DFT results

When BaSrLaRuO6 in R3, No. 146 is calculated with DFT-PBEsol, the net magnetization is 0.30 Bohr magnetons per atom. When the (11-20) surface plane of CoCu in P-6m2, No. 187 (d_slab = 7.4 Å) is calculated with DFT-PBEsol, the net magnetization is 0.81 Bohr magnetons per atom. When the (100) surface plane of TiVO4 in Cmmm, No. 65 (d_slab = 6.5 Å) is calculated with DFT-PBE, the net magnetization is 0.17 Bohr magnetons per atom. When the (10-10) surface plane of TiFeS2 in P-3m1, No. 164 (d_slab = 8.7 Å) is calculated with vdW-DF2 (remark: doubtful), the net magnetization is 0.57 Bohr magnetons per atom.